Simulation summary

| Crystal | Symmetry | Case | Functional | Density of states within about 0.2 eV of the Fermi level [states/eV per atom] | Energy relative to the unstrained cell [meV/atom] | Mean in-plane stress, positive in tension [GPa] |
|---|---|---|---|---|---|---|
| tetragonal Sr$_{2}$Pd$_{4}$As$_{3}$ | I$\bar{4}$m2 | -0.5% equibiaxial strain in (001) | r²SCAN | 0.422 | 0.548 | -0.662 |